{"formula": "rhombohedral NiInO3", "sg": "#161", "xc": "PET-OMat-S (machine-learned potential)", "incompressibility [GPa]": 130}
{"formula": "tetragonal AlAg5", "sg": "#123", "case": "neutral silver monovacancy (V(Ag)) (site 3 of 3), 24-atom cell, Ag-rich growth conditions", "xc": "optB86b-vdW", "remark": "doubtful: it includes the strain energy of another functional's geometry", "defect formation energy [eV]": 1.0}
{"formula": "tetragonal Pt4CaSi2", "sg": "#136", "case": "neutral antisite platinum on the silicon sublattice (Pt(Si)), cell size N_atoms = 28", "xc": "AM05", "DOS within ~0.4 eV of EF [states/eV per atom]": 0.423}
{"formula": "trigonal ordered Sn0.25Si0.25Ge0.5", "sg": "#156", "case": "bismuth substituting for tin (Bi(Sn)) (site 1 of 4), 1-in-12 replacement", "xc": "DFT (r2SCAN)", "substitutional energy [eV]": 1.1}